Calculated properties

We ran PBEsol+SOC on CaFeBiHfO₆ (R3, rhombohedral) (remark: not the ground state; doubtful: it includes the strain energy of another functional's geometry) and found that its energy of mixing from CaBi2HfO6 and CaFe2HfO6 in the R3 structure is 10.32 meV/atom.